First-principles data

Calculations on an O vacancy near the interface of Al2O3 on In-terminated InP(001) (5.8 Å into the amorphous Al2O3 from interface 2, the lower cation-terminated (001) face of InP against Al2O3, at a site bonded to 3 Al) with r2SCAN meta-GGA (remark: one site in one model; the same calculation in HSE06 missed its lab check) yield a Fermi level position above the InP VBM where the stable charge state changes between +1 and 0 of 0.94 eV.

Calculations on interstitial H near the interface of HfO2 on In-terminated InP(001) (0.5 Å into the amorphous HfO2 from interface 2, the lower cation-terminated (001) face of InP against HfO2, bonded to 1 H at charge +1, bonded to 1 Hf + 1 In at charge -1) with r2SCAN meta-GGA (remark: one site in one model; one charge is only metastable; the defect moves or rebonds away from this site; the same calculation in HSE06 missed its lab check) yield a Fermi level position above the InP VBM where the stable charge state changes between +1 and -1 of 1.51 eV.